| Compound | Space group | Functional | Calculated band gap [eV] | measured |
|---|---|---|---|---|
| cesium manganese fluoride (Cs3Mn4F16) | P-1, no. 2 | r2SCAN+U | 1.2 | - |
| PbIr2Se4 | C2/m | r2SCAN+rVV10 | 0.3 | - |
| MoO2F2 | Fmm2 | r²SCAN | 3.4 | - |
| alpha-PbSnF4 | P4/nmm, no. 129 | HSE | 4.3 | PbSnF4 (fluorite, Fm-3m): band gap 3.5 eV (quenched to room temperature) |